Relaxed structures from a DFT study of Ni on In's site in InAl3As4 (P-43m)

They can include metastable forms and reference structures, such as a clean host or a free molecule. Learned potentials proposed many of the starting structures, and made any amorphous part.

A periodic cell (Al18As24In5Ni, net moment 3 μB), relaxed in HSE06:
48
Lattice="-5.7807 -5.7807 5.7807 -5.7807 5.7807 5.7807 -5.7807 0 -11.5614" pbc="T T T"
Al -8.636 0.015 -8.699
As -7.307 1.532 -7.274
Al -8.704 -2.922 -5.803
In -5.794 0.001 -5.776
Al -8.71 2.94 -5.779
As -10.176 -4.387 -4.401
As -7.31 -1.531 -4.288
As -10.051 1.508 -4.28
Al -11.578 -2.926 -2.93
Al -8.671 -0.008 -2.895
Al -2.853 -0.001 -2.853
Al -11.551 2.939 -2.939
Al -5.774 2.884 -2.889
As -7.301 -4.29 -1.531
As -10.055 -1.54 -1.533
As -4.283 -1.501 -1.509
As -13.062 1.537 -1.547
As -7.281 1.493 -1.499
As -10.056 4.286 -1.507
As -15.956 -1.366 -1.38
Al -8.669 -2.907 -0.002
In -11.563 -0.002 -0.043
In -5.771 -0.001 0.032
Al -8.669 2.893 -0.002
As -1.394 -1.374 1.384
As -10.04 -4.291 1.523
As -13.054 -1.5 1.499
As -7.281 -1.537 1.525
As -10.057 1.493 1.492
As -4.279 1.538 1.54
As -7.28 4.288 1.5
Al -14.484 -0.002 2.844
Al -5.764 -2.928 2.923
Al -8.668 -0.008 2.888
Al -11.567 2.884 2.881
Al -5.785 2.943 2.934
As -10.029 -1.532 4.28
As -4.257 -1.496 4.253
As -7.286 1.508 4.271
As -7.165 -4.389 4.399
Ni -5.784 -5.771 5.784
Al -8.634 -2.922 5.797
In -11.542 0.001 5.765
In -5.779 -0.002 5.776
Al -8.632 2.935 5.769
As -7.302 -1.493 7.301
As -10.033 1.53 7.271
Al -8.706 0.01 8.695

A periodic cell (Al18As24In5Ni, charge -1, net moment 2 μB), relaxed in HSE06 with forces of up to 0.10 eV/Å left:
48
Lattice="-5.7807 -5.7807 5.7807 -5.7807 5.7807 5.7807 -5.7807 0 -11.5614" pbc="T T T"
Al -8.671 -0.002 -8.665
As -7.295 1.525 -7.282
Al -8.73 -2.948 -5.771
In -5.791 -0.001 -5.784
Al -8.698 2.946 -5.814
As -10.202 -4.414 -4.423
As -13.058 -1.509 -4.282
As -7.312 -1.524 -4.291
As -10.06 1.539 -4.283
Al -11.544 -2.95 -2.952
Al -5.787 -2.883 -2.893
Al -8.679 0.009 -2.905
Al -11.594 2.955 -2.934
Al -2.836 0.036 -2.837
As -7.296 -4.283 -1.523
As -10.057 -1.527 -1.535
As -4.27 -1.496 -1.511
As -15.873 -1.375 -1.461
As -13.066 1.531 -1.533
As -7.281 1.502 -1.5
As -10.052 4.287 -1.518
Al -8.67 -2.891 -0.001
In -11.569 -0.002 -0.036
In -5.769 -0.004 0.026
Al -8.669 2.904 -0.002
As -1.456 -1.358 1.447
As -10.045 -4.285 1.518
As -13.069 -1.493 1.505
As -7.279 -1.527 1.53
As -10.059 1.502 1.495
As -4.275 1.527 1.526
As -7.286 4.29 1.512
Al -14.504 0.036 2.831
Al -5.798 -2.954 2.949
Al -11.554 -2.882 2.886
Al -8.661 0.009 2.898
Al -5.748 2.951 2.923
As -10.029 -1.522 4.284
As -4.281 -1.511 4.275
As -7.281 1.539 4.278
As -7.147 -4.413 4.425
Al -8.614 -2.945 5.768
In -11.546 0.002 5.775
In -5.778 0.008 5.776
Al -8.637 2.951 5.811
Ni -5.772 5.651 5.768
As -10.043 1.527 7.277
Al -8.667 -0.001 8.658

A periodic cell (Al18As24In5Ni, charge -2, net moment 1 μB), relaxed in HSE06:
48
Lattice="-5.7807 -5.7807 5.7807 -5.7807 5.7807 5.7807 -5.7807 0 -11.5614" pbc="T T T"
As -7.309 1.513 -7.295
In -5.801 0.006 -5.801
Al -8.725 2.95 -5.841
Al -8.733 -2.957 -5.747
As -10.162 -4.4 -4.375
As -7.301 -1.513 -4.289
As -10.068 1.526 -4.29
Al -11.533 -2.956 -2.951
Al -5.784 -2.874 -2.879
Al -8.681 0.014 -2.906
Al -2.843 0.049 -2.854
Al -11.618 2.949 -2.944
As -7.282 -4.282 -1.497
As -10.068 -1.51 -1.527
As -4.259 -1.497 -1.505
As -13.076 1.514 -1.525
As -7.276 1.504 -1.502
As -10.06 4.282 -1.516
Al -8.67 -2.873 -0.002
Ni -17.327 0.002 -0.003
In -11.578 0.005 -0.026
In -5.76 0 0.016
Al -8.671 2.907 -0.002
As -1.391 -1.37 1.389
As -10.057 -4.281 1.494
As -13.081 -1.492 1.496
As -7.272 -1.512 1.524
As -10.065 1.503 1.5
As -4.265 1.512 1.516
As -7.279 4.284 1.507
Al -2.849 -0.053 2.845
Al -14.497 0.052 2.849
Al -11.56 -2.875 2.872
Al -8.659 0.011 2.902
Al -5.726 2.945 2.931
Al -5.81 -2.96 2.951
As -10.038 -1.519 4.282
As -4.269 -1.517 4.271
As -7.273 1.526 4.283
As -7.176 -4.412 4.378
Al -8.603 -2.959 5.743
In -11.535 0.004 5.792
In -5.778 -0.015 5.775
Al -8.616 2.948 5.834
As -7.285 -1.513 7.283
As -10.033 1.514 7.291
Al -8.71 -0.053 8.708
As -10.169 -1.378 10.156

A periodic cell (Al18As24In5Ni, charge -3), relaxed in HSE06:
48
Lattice="-5.7807 -5.7807 5.7807 -5.7807 5.7807 5.7807 -5.7807 0 -11.5614" pbc="T T T"
Al -8.58 -0.074 -8.746
As -10.029 -1.508 -7.294
As -7.295 1.518 -7.308
As -10.23 4.447 -7.108
Al -8.738 2.957 -5.865
Ni -11.546 -5.764 -5.781
In -11.551 -0.02 -5.777
In -5.785 0.019 -5.8
Al -8.756 -2.96 -5.719
As -10.229 -4.432 -4.435
As -12.866 4.453 -4.447
As -13.073 -1.507 -4.256
As -7.29 -1.501 -4.279
As -10.057 1.538 -4.277
Al -11.51 -2.956 -2.966
Al -11.645 2.95 -2.952
Al -5.77 -2.855 -2.869
Al -8.674 0.023 -2.897
Al -14.525 -0.071 -2.808
Al -2.792 0.082 -2.808
As -7.284 -4.266 -1.502
As -10.06 -1.498 -1.512
As -4.222 -1.497 -1.495
As -13.096 1.518 -1.508
As -7.271 1.52 -1.493
As -10.057 4.281 -1.532
Al -8.663 -2.861 0.009
In -11.589 0.01 -0.011
In -5.73 0.011 0.02
Al -8.663 2.933 0.006
As -10.041 -4.27 1.517
As -13.101 -1.495 1.506
As -7.259 -1.497 1.523
As -10.052 1.519 1.507
As -4.226 1.52 1.519
As -7.267 4.279 1.541
Al -14.529 0.085 2.82
Al -11.556 -2.856 2.878
Al -8.648 0.021 2.908
Al -5.813 -2.957 2.978
Al -5.681 2.949 2.962
As -10.034 -1.502 4.289
As -7.269 1.539 4.289
As -7.094 -4.431 4.448
Al -8.567 -2.957 5.73
In -11.539 0.018 5.807
Al -8.582 2.96 5.878
As -10.029 1.52 7.315

A periodic cell (Al18As24In5Ni, charge +3), relaxed in HSE06:
48
Lattice="-5.7807 -5.7807 5.7807 -5.7807 5.7807 5.7807 -5.7807 0 -11.5614" pbc="T T T"
Al -8.663 0.091 -8.671
As -7.313 1.551 -7.242
Al -8.669 -2.894 -5.867
In -5.798 -0.005 -5.749
Al -8.689 2.938 -5.696
As -10.188 -4.451 -4.45
As -7.328 -1.551 -4.291
As -10.038 1.491 -4.272
As -13.084 -1.472 -4.248
Al -11.631 -2.913 -2.913
Al -2.902 -0.067 -2.882
Al -8.656 -0.03 -2.883
Al -5.765 2.859 -2.871
Al -11.464 2.954 -2.943
As -10.037 -1.579 -1.556
As -13.027 1.57 -1.574
As -7.309 -4.292 -1.547
As -4.334 -1.492 -1.505
As -7.284 1.487 -1.496
As -10.052 4.302 -1.482
As -15.97 -1.303 -1.331
In -11.53 -0.007 -0.079
Al -8.666 -2.932 -0.003
Al -8.669 2.872 -0.006
In -5.804 -0.003 0.062
As -1.393 -1.32 1.344
As -10.029 -4.288 1.536
As -7.291 -1.574 1.545
As -13.001 -1.489 1.494
As -10.05 1.488 1.491
As -7.287 4.306 1.474
As -4.317 1.573 1.573
Al -5.716 -2.916 2.905
Al -14.436 -0.072 2.872
Al -8.679 -0.034 2.873
Al -11.577 2.859 2.861
Al -5.88 2.958 2.937
As -4.252 -1.484 4.239
As -10.007 -1.559 4.278
As -7.302 1.49 4.267
As -7.157 -4.45 4.449
In -11.53 -0.01 5.735
Al -8.653 2.933 5.692
Ni -5.79 -5.761 5.79
In -5.774 0.016 5.774
Al -8.666 -2.895 5.867
As -10.031 1.546 7.244
Al -8.675 0.088 8.666

A periodic cell (Al18As24In5Ni, charge +1), relaxed in HSE06 with forces of up to 0.11 eV/Å left:
48
Lattice="-5.7807 -5.7807 5.7807 -5.7807 5.7807 5.7807 -5.7807 0 -11.5614" pbc="T T T"
As -7.324 1.529 -7.262
Al -8.71 -2.96 -5.857
In -5.807 -0.012 -5.763
Al -8.689 2.965 -5.771
As -10.227 -4.506 -4.529
As -7.352 -1.562 -4.315
As -10.061 1.539 -4.297
Al -11.608 -3 -2.982
Al -11.546 3.014 -2.993
Al -8.691 -0.016 -2.915
Al -5.769 2.867 -2.88
Al -2.878 -0.058 -2.832
As -7.337 -4.307 -1.559
As -10.071 -1.593 -1.585
As -13.027 1.565 -1.605
As -4.344 -1.511 -1.507
As -7.296 1.476 -1.503
As -10.066 4.289 -1.508
As -15.823 -1.233 -1.428
In -11.55 -0.005 -0.087
Al -8.682 -2.922 -0.007
Al -8.679 2.876 -0.008
In -5.808 -0.008 0.064
As -1.535 -1.217 1.412
As -10.028 -4.308 1.543
As -13.019 -1.506 1.486
As -10.064 1.478 1.486
As -7.295 4.294 1.492
As -7.287 -1.593 1.567
As -4.341 1.565 1.585
Al -14.485 -0.06 2.816
Al -8.671 -0.016 2.895
Al -2.972 0.051 2.948
Al -11.598 2.865 2.86
Al -5.757 -3.003 2.966
Al -5.818 3.012 2.972
As -10.013 -1.56 4.293
As -4.311 -1.52 4.281
As -7.303 1.54 4.28
As -7.15 -4.503 4.525
In -11.551 -0.009 5.743
Al -8.659 -2.954 5.842
In -5.79 0.026 5.769
Al -8.668 2.97 5.756
Ni -5.789 5.553 5.764
As -10.036 1.53 7.249
As -7.268 -1.517 7.26
Al -8.609 0.043 8.596

A periodic cell (Al18As24In5Ni, charge +1), relaxed in HSE06:
48
Lattice="-5.7807 -5.7807 5.7807 -5.7807 5.7807 5.7807 -5.7807 0 -11.5614" pbc="T T T"
As -7.313 1.518 -7.266
Al -8.701 -2.946 -5.846
In -5.802 -0.019 -5.772
Al -8.673 2.953 -5.778
As -10.163 -4.463 -4.456
As -7.339 -1.549 -4.316
As -10.057 1.537 -4.303
Al -11.601 -2.981 -2.966
Al -11.537 2.986 -2.967
Al -8.683 -0.009 -2.916
Al -2.904 -0.043 -2.855
Al -5.771 2.873 -2.882
As -10.062 -1.575 -1.578
As -13.031 1.549 -1.588
As -7.317 -4.299 -1.541
As -4.343 -1.509 -1.511
As -15.818 -1.301 -1.451
As -7.293 1.481 -1.5
As -10.057 4.29 -1.508
In -11.546 -0.009 -0.079
Al -8.682 -2.919 -0.007
Al -8.679 2.876 -0.007
In -5.812 -0.012 0.056
As -1.545 -1.293 1.437
As -10.05 -4.301 1.524
As -13.019 -1.503 1.487
As -10.067 1.482 1.485
As -7.302 4.297 1.493
As -7.296 -1.573 1.559
As -4.336 1.549 1.566
Al -14.458 -0.048 2.84
Al -8.678 -0.01 2.898
Al -2.963 0.044 2.94
Al -11.597 2.87 2.862
Al -5.822 2.987 2.947
Al -5.768 -2.984 2.95
As -10.025 -1.549 4.294
As -4.315 -1.517 4.281
As -7.304 1.538 4.284
As -7.209 -4.466 4.454
Al -8.665 -2.944 5.826
In -11.556 -0.016 5.75
In -5.79 0.028 5.77
Al -8.687 2.955 5.757
Ni -5.788 5.573 5.767
As -7.268 -1.513 7.259
As -10.049 1.519 7.255
Al -8.62 0.036 8.604

A periodic cell (Al18As24In5Ni, charge +2, net moment 1 μB), relaxed in DD-RSH-CAM with forces of up to 0.12 eV/Å left:
48
Lattice="-5.7807 -5.7807 5.7807 -5.7807 5.7807 5.7807 -5.7807 0 -11.5614" pbc="T T T"
As -7.301 1.512 -7.288
Al -8.691 -2.902 -5.801
In -5.79 -0.017 -5.773
Al -8.663 2.892 -5.752
As -10.096 -4.345 -4.34
As -7.312 -1.519 -4.291
As -10.062 1.507 -4.286
Al -11.585 -2.927 -2.923
Al -5.813 -2.906 -2.907
Al -8.683 -0.022 -2.902
Al -2.919 -0.027 -2.874
Al -5.788 2.871 -2.886
Al -11.523 2.951 -2.943
As -13.066 1.565 -1.565
As -7.305 -4.288 -1.524
As -10.052 -1.544 -1.535
As -4.326 -1.505 -1.511
As -7.309 1.494 -1.503
As -10.057 4.292 -1.508
In -11.555 -0.006 -0.054
Al -8.68 -2.923 0
Ni -17.268 -0.051 -0.041
In -5.816 -0.026 0.031
Al -8.686 2.883 -0.009
As -1.502 -1.404 1.412
As -10.062 -4.283 1.515
As -7.303 -1.554 1.54
As -13.044 -1.493 1.492
As -10.069 1.506 1.494
As -4.312 1.529 1.538
As -7.32 4.303 1.487
Al -5.779 -2.951 2.934
Al -14.458 -0.029 2.866
Al -8.695 -0.028 2.883
Al -2.908 0.009 2.89
Al -5.874 2.908 2.892
As -10.052 -1.531 4.278
As -4.288 -1.514 4.262
As -7.323 1.502 4.277
As -7.273 -4.392 4.382
Al -8.691 2.917 5.746
Al -8.683 -2.915 5.804
In -11.559 -0.018 5.765
In -5.788 -0.001 5.76
As -7.285 -1.512 7.272
As -10.058 1.517 7.276
Al -8.649 0.014 8.643
As -10.04 -1.511 10.033

A periodic cell (Al18As24In5Ni, charge +1, net moment 2 μB), relaxed in DD-RSH-CAM with forces of up to 0.14 eV/Å left:
48
Lattice="-5.7807 -5.7807 5.7807 -5.7807 5.7807 5.7807 -5.7807 0 -11.5614" pbc="T T T"
As -7.3 1.509 -7.279
Al -8.65 -2.875 -5.835
In -5.772 0 -5.785
Al -8.689 2.927 -5.803
As -10.019 -4.255 -4.273
As -7.294 -1.511 -4.29
As -10.051 1.521 -4.3
Al -11.539 2.949 -2.96
Al -11.607 -2.899 -2.901
Al -8.678 0.004 -2.909
Al -2.9 -0.036 -2.869
Al -5.78 2.877 -2.885
As -13.05 1.539 -1.567
As -7.291 -4.286 -1.52
As -10.045 -1.53 -1.528
As -4.312 -1.519 -1.507
As -7.29 1.487 -1.498
As -10.053 4.277 -1.512
As -15.881 -1.407 -1.448
Al -8.67 -2.912 0.003
Ni -17.262 0.029 0.031
In -11.561 0.013 -0.04
In -5.788 -0.011 0.032
Al -8.67 2.883 -0.004
As -1.491 -1.381 1.399
As -10.046 -4.286 1.521
As -13.041 -1.514 1.482
As -7.288 -1.55 1.542
As -10.055 1.493 1.493
As -4.307 1.527 1.543
As -7.292 4.288 1.503
Al -5.754 -2.946 2.925
Al -14.429 -0.046 2.88
Al -8.67 -0.008 2.895
Al -2.897 0.015 2.875
Al -11.571 2.878 2.873
Al -5.805 2.937 2.929
As -10.039 -1.528 4.279
As -4.28 -1.499 4.261
As -7.295 1.514 4.276
As -7.274 -4.37 4.373
Al -8.68 -2.912 5.815
In -11.55 -0.013 5.775
In -5.783 0.012 5.771
Al -8.666 2.919 5.761
As -7.288 -1.497 7.277
As -10.038 1.508 7.277
Al -8.673 -0.006 8.671

A periodic cell (Al18As24In5Ni, net moment 3 μB), relaxed in DD-RSH-CAM with forces of up to 0.13 eV/Å left:
48
Lattice="-5.7807 -5.7807 5.7807 -5.7807 5.7807 5.7807 -5.7807 0 -11.5614" pbc="T T T"
Al -8.633 -0.019 -8.689
As -10.028 -1.497 -7.278
As -7.288 1.522 -7.286
Al -8.688 -2.92 -5.759
In -11.558 0.001 -5.781
In -5.789 -0.005 -5.791
Al -8.704 2.926 -5.802
As -10.14 -4.34 -4.365
As -13.054 -1.497 -4.254
As -7.288 -1.511 -4.278
As -10.052 1.514 -4.28
Al -11.533 -2.92 -2.914
Al -2.89 -0.053 -2.891
Al -14.474 -0.022 -2.862
Al -8.669 0 -2.895
Al -11.572 2.924 -2.931
Al -5.784 2.893 -2.893
As -7.301 -4.281 -1.525
As -10.05 -1.513 -1.509
As -4.28 -1.527 -1.494
As -13.073 1.524 -1.525
As -7.28 1.5 -1.501
As -10.054 4.279 -1.518
Al -8.663 -2.895 -0.001
In -11.572 0.005 -0.026
In -5.767 0.003 0.007
Al -8.674 2.889 -0.007
As -1.438 -1.414 1.417
As -10.043 -4.282 1.517
As -13.068 -1.502 1.497
As -7.274 -1.522 1.525
As -10.052 1.492 1.498
As -4.275 1.505 1.538
As -7.272 4.262 1.498
Al -14.488 0.012 2.846
Al -5.717 -2.895 2.896
Al -8.658 0.002 2.903
Al -11.562 2.88 2.884
Al -5.755 2.919 2.928
As -7.302 -4.264 4.263
As -10.042 -1.517 4.282
As -7.279 1.514 4.281
Ni -5.795 -5.755 5.758
Al -8.67 -2.887 5.832
In -11.569 0.006 5.77
Al -8.633 2.913 5.803
As -10.033 1.499 7.273
As -10.137 -1.415 10.127

A periodic cell (Al18As24In5Ni, charge -1, net moment 2 μB), relaxed in DD-RSH-CAM with forces of up to 0.14 eV/Å left:
48
Lattice="-5.7807 -5.7807 5.7807 -5.7807 5.7807 5.7807 -5.7807 0 -11.5614" pbc="T T T"
Al -8.665 -0.006 -8.671
As -7.288 1.519 -7.288
Al -8.717 -2.93 -5.766
In -5.789 -0.003 -5.785
Al -8.681 2.928 -5.809
As -10.16 -4.373 -4.383
As -13.062 -1.509 -4.278
As -7.303 -1.515 -4.282
As -10.058 1.535 -4.281
Al -11.538 -2.933 -2.937
Al -5.784 -2.883 -2.892
Al -8.675 0.012 -2.901
Al -2.852 0.042 -2.854
Al -11.59 2.933 -2.913
As -7.286 -4.276 -1.513
As -10.05 -1.518 -1.528
As -4.268 -1.495 -1.515
As -15.863 -1.427 -1.476
As -13.072 1.521 -1.521
As -7.282 1.504 -1.5
As -10.048 4.285 -1.518
Al -8.67 -2.89 -0.001
In -11.566 -0.004 -0.03
In -5.771 -0.005 0.02
Al -8.669 2.903 -0.002
As -10.056 -4.277 1.508
As -13.071 -1.492 1.509
As -7.287 -1.516 1.522
As -1.468 -1.415 1.462
As -10.059 1.504 1.495
As -4.269 1.519 1.516
As -7.291 4.288 1.511
Al -14.489 0.042 2.849
Al -11.558 -2.882 2.886
Al -5.804 -2.934 2.933
Al -8.665 0.011 2.895
Al -5.753 2.929 2.904
As -10.036 -1.516 4.276
As -4.277 -1.511 4.27
As -7.284 1.535 4.276
As -7.184 -4.373 4.382
Al -8.626 -2.929 5.762
In -11.549 -0.001 5.776
In -5.778 0.008 5.776
Al -8.655 2.931 5.807
Ni -5.773 5.678 5.77
As -10.052 1.52 7.283
Al -8.673 -0.005 8.663

A periodic cell (Al18As24In5Ni, charge -2, net moment 1 μB), relaxed in DD-RSH-CAM with forces of up to 0.17 eV/Å left:
48
Lattice="-5.7807 -5.7807 5.7807 -5.7807 5.7807 5.7807 -5.7807 0 -11.5614" pbc="T T T"
As -7.303 1.513 -7.299
In -5.792 0.007 -5.801
Al -8.725 2.936 -5.844
Al -8.726 -2.942 -5.747
As -10.148 -4.361 -4.359
As -7.295 -1.508 -4.288
As -10.064 1.52 -4.285
Al -11.535 -2.939 -2.945
Al -5.784 -2.872 -2.878
Al -8.678 0.012 -2.902
Al -11.622 2.938 -2.945
Al -2.838 0.05 -2.849
As -7.288 -4.279 -1.501
As -10.068 -1.505 -1.522
As -4.251 -1.504 -1.505
As -13.079 1.516 -1.52
As -7.277 1.51 -1.504
As -10.06 4.277 -1.524
Al -8.67 -2.87 -0.002
Ni -17.305 -0.005 0.011
In -11.58 0.006 -0.017
In -5.759 -0.002 0.007
Al -8.673 2.909 -0.003
As -1.409 -1.397 1.393
As -10.049 -4.277 1.499
As -13.09 -1.498 1.495
As -7.27 -1.512 1.521
As -10.063 1.509 1.504
As -4.26 1.51 1.505
As -7.282 4.277 1.512
Al -2.846 -0.051 2.84
Al -14.499 0.055 2.845
Al -11.562 -2.872 2.869
Al -8.662 0.007 2.897
Al -5.728 2.925 2.924
Al -5.812 -2.951 2.953
As -10.042 -1.518 4.28
As -4.263 -1.511 4.264
As -7.278 1.516 4.278
As -7.182 -4.394 4.376
As -4.382 4.371 4.356
Al -8.604 -2.947 5.74
In -11.544 0.003 5.793
In -5.777 -0.017 5.775
Al -8.621 2.929 5.835
As -7.293 -1.505 7.289
As -10.043 1.513 7.297
Al -8.715 -0.05 8.713

A periodic cell (Al18As24In5Ni, charge -3), relaxed in DD-RSH-CAM:
48
Lattice="-5.7807 -5.7807 5.7807 -5.7807 5.7807 5.7807 -5.7807 0 -11.5614" pbc="T T T"
Al -8.577 -0.077 -8.749
As -10.026 -1.509 -7.295
As -7.298 1.517 -7.311
Al -8.739 2.958 -5.868
Ni -11.546 -5.764 -5.78
In -11.551 -0.022 -5.777
In -5.785 0.019 -5.8
Al -8.758 -2.961 -5.716
As -10.232 -4.431 -4.435
As -12.862 4.45 -4.448
As -13.075 -1.506 -4.255
As -7.291 -1.501 -4.279
As -10.056 1.54 -4.278
Al -11.51 -2.955 -2.966
Al -5.77 -2.855 -2.868
Al -8.675 0.024 -2.898
Al -11.646 2.949 -2.95
Al -14.527 -0.075 -2.804
Al -2.791 0.086 -2.807
As -7.285 -4.267 -1.502
As -10.059 -1.498 -1.513
As -4.219 -1.498 -1.497
As -13.099 1.518 -1.507
As -7.272 1.52 -1.494
As -10.056 4.28 -1.535
Al -8.663 -2.861 0.009
In -11.589 0.01 -0.011
In -5.73 0.011 0.019
Al -8.663 2.934 0.006
As -10.041 -4.271 1.517
As -13.104 -1.494 1.506
As -7.259 -1.496 1.523
As -10.051 1.519 1.508
As -4.223 1.52 1.519
As -7.268 4.279 1.544
Al -14.531 0.088 2.818
Al -11.556 -2.855 2.878
Al -8.648 0.022 2.91
Al -5.813 -2.955 2.977
Al -5.679 2.948 2.96
As -10.033 -1.504 4.289
As -7.269 1.541 4.29
As -7.09 -4.43 4.447
As -4.454 4.445 4.455
Al -8.564 -2.958 5.727
In -11.539 0.018 5.808
Al -8.582 2.961 5.881
As -10.027 1.519 7.318

A periodic cell (Al18As24In5Ni, charge +3), relaxed in DD-RSH-CAM:
48
Lattice="-5.7807 -5.7807 5.7807 -5.7807 5.7807 5.7807 -5.7807 0 -11.5614" pbc="T T T"
As -7.326 1.537 -7.291
Ni -11.564 -5.661 -5.767
Al -8.649 -2.907 -5.849
In -5.804 0.004 -5.796
Al -8.677 2.928 -5.749
As -10.028 -4.391 -4.357
As -13.07 -1.508 -4.255
As -7.304 -1.524 -4.306
As -10.032 1.513 -4.279
Al -11.49 2.972 -2.966
Al -11.574 -2.957 -2.935
Al -2.937 -0.05 -2.913
Al -14.454 0.005 -2.865
Al -8.661 -0.047 -2.897
Al -5.758 2.865 -2.889
As -13.023 1.572 -1.592
As -7.285 -4.276 -1.51
As -10.047 -1.557 -1.546
As -4.32 -1.49 -1.501
As -7.297 1.512 -1.519
As -10.048 4.306 -1.5
As -15.937 -1.345 -1.336
In -11.536 -0.008 -0.066
Al -8.665 -2.909 -0.001
Al -8.668 2.89 -0.011
In -5.796 -0.007 0.05
As -1.43 -1.365 1.349
As -10.051 -4.279 1.499
As -7.279 -1.555 1.54
As -13.011 -1.488 1.488
As -10.03 1.52 1.516
As -7.293 4.308 1.488
As -4.319 1.573 1.592
Al -5.773 -2.962 2.93
Al -14.393 -0.059 2.903
Al -8.675 -0.052 2.886
Al -2.891 0.005 2.866
Al -11.585 2.871 2.873
Al -5.856 2.976 2.958
As -10.034 -1.536 4.289
As -4.277 -1.515 4.251
As -7.308 1.511 4.273
As -7.303 -4.405 4.365
Al -8.669 2.919 5.74
Al -8.684 -2.915 5.842
In -11.526 -0.006 5.779
In -5.781 -0.014 5.778
As -10.023 1.531 7.288

A periodic cell (Al18As24In5Ni, charge +3), relaxed in DD-RSH-CAM:
48
Lattice="-5.7807 -5.7807 5.7807 -5.7807 5.7807 5.7807 -5.7807 0 -11.5614" pbc="T T T"
As -7.324 1.537 -7.282
Ni -11.556 -5.648 -5.777
Al -8.651 -2.9 -5.828
In -5.798 -0.004 -5.796
Al -8.681 2.923 -5.742
As -10.004 -4.324 -4.276
As -13.065 -1.502 -4.272
As -7.293 -1.521 -4.295
As -10.039 1.507 -4.273
Al -11.592 -2.926 -2.911
Al -2.937 -0.053 -2.917
Al -14.444 0.007 -2.886
Al -8.657 -0.041 -2.897
Al -11.492 2.944 -2.931
Al -5.765 2.871 -2.892
As -13.031 1.551 -1.564
As -7.279 -4.275 -1.503
As -10.042 -1.546 -1.539
As -4.317 -1.497 -1.504
As -7.296 1.514 -1.516
As -10.04 4.295 -1.491
As -15.893 -1.416 -1.427
Al -8.668 -2.916 -0.003
In -11.53 -0.01 -0.046
In -5.804 -0.012 0.031
Al -8.668 2.881 -0.004
As -1.46 -1.424 1.427
As -10.06 -4.275 1.495
As -13.018 -1.493 1.491
As -7.29 -1.544 1.531
As -10.039 1.516 1.514
As -7.298 4.301 1.481
As -4.312 1.552 1.562
Al -5.758 -2.933 2.907
Al -14.398 -0.059 2.91
Al -8.682 -0.048 2.889
Al -2.899 0.006 2.882
Al -11.581 2.871 2.879
Al -5.852 2.948 2.925
As -7.332 -4.336 4.288
As -10.044 -1.533 4.283
As -4.277 -1.51 4.265
As -7.304 1.505 4.265
Al -8.662 2.918 5.734
Al -8.685 -2.904 5.824
In -11.53 -0.008 5.78
In -5.777 -0.001 5.775
As -10.021 1.537 7.282

A periodic cell (Al18As24In5Ni, charge +1), relaxed in DD-RSH-CAM:
48
Lattice="-5.7807 -5.7807 5.7807 -5.7807 5.7807 5.7807 -5.7807 0 -11.5614" pbc="T T T"
As -7.299 1.505 -7.276
Al -8.717 -2.934 -5.843
In -5.808 -0.02 -5.766
Al -8.658 2.946 -5.807
As -10.168 -4.429 -4.442
As -7.346 -1.548 -4.299
As -10.054 1.547 -4.32
Al -11.58 -2.968 -2.956
Al -11.536 2.969 -2.956
Al -8.697 -0.002 -2.915
Al -2.9 -0.043 -2.853
Al -5.779 2.868 -2.879
As -7.321 -4.296 -1.552
As -10.065 -1.56 -1.565
As -13.059 1.551 -1.581
As -4.339 -1.514 -1.513
As -15.812 -1.347 -1.464
As -7.297 1.481 -1.496
As -10.063 4.294 -1.509
In -11.554 -0.005 -0.075
Al -8.679 -2.909 -0.007
Al -8.681 2.88 -0.008
In -5.805 -0.01 0.05
As -1.553 -1.34 1.446
As -10.045 -4.295 1.532
As -13.022 -1.508 1.49
As -10.062 1.481 1.483
As -7.296 4.302 1.492
As -7.293 -1.559 1.551
As -4.31 1.552 1.564
Al -14.464 -0.045 2.835
Al -5.785 -2.97 2.942
Al -8.664 -0.001 2.898
Al -2.944 0.025 2.932
Al -11.588 2.866 2.858
Al -5.827 2.967 2.935
As -10.017 -1.55 4.277
As -4.308 -1.51 4.272
As -7.308 1.547 4.303
As -7.205 -4.43 4.433
In -11.548 -0.019 5.743
Al -8.648 -2.934 5.826
In -5.79 0.019 5.772
Al -8.704 2.945 5.789
Ni -5.789 5.576 5.767
As -7.273 -1.509 7.271
As -10.064 1.506 7.265
Al -8.639 0.019 8.612

A periodic cell (Al18As24In5Ni, charge +1), relaxed in DD-RSH-CAM:
48
Lattice="-5.7807 -5.7807 5.7807 -5.7807 5.7807 5.7807 -5.7807 0 -11.5614" pbc="T T T"
As -7.304 1.506 -7.271
Al -8.693 -2.922 -5.83
In -5.789 -0.021 -5.777
Al -8.677 2.93 -5.791
As -10.116 -4.353 -4.35
As -7.326 -1.537 -4.299
As -10.063 1.53 -4.307
Al -11.608 -2.933 -2.928
Al -8.691 -0.003 -2.921
Al -2.902 -0.044 -2.875
Al -11.55 2.942 -2.939
Al -5.787 2.873 -2.882
As -10.054 -1.551 -1.552
As -13.059 1.531 -1.565
As -7.312 -4.288 -1.541
As -4.323 -1.517 -1.513
As -15.823 -1.399 -1.499
As -7.297 1.474 -1.502
As -10.058 4.272 -1.507
In -11.563 -0.009 -0.057
Al -8.682 -2.918 -0.007
In -5.797 -0.015 0.035
Al -8.678 2.872 -0.006
As -10.054 -4.289 1.523
As -7.306 -1.552 1.538
As -13.041 -1.51 1.489
As -1.54 -1.391 1.484
As -10.063 1.476 1.486
As -4.31 1.528 1.541
As -7.298 4.28 1.491
Al -5.761 -2.939 2.917
Al -14.461 -0.047 2.859
Al -8.671 -0.002 2.903
Al -2.937 0.023 2.92
Al -11.581 2.871 2.861
Al -5.804 2.944 2.918
As -10.04 -1.535 4.277
As -4.299 -1.51 4.276
As -7.295 1.532 4.286
As -7.262 -4.359 4.353
Al -8.677 -2.917 5.81
In -11.568 -0.015 5.754
In -5.791 0.013 5.77
Al -8.684 2.931 5.767
Ni -5.782 5.621 5.762
As -7.283 -1.507 7.264
As -10.057 1.508 7.262
Al -8.646 0.013 8.625
